Calculated properties

We ran r2SCAN meta-GGA on Cu2 O4 Sn1 Zn1 (#2) (P1̄ site ordering) and found that its calculated band gap is 0.77 eV.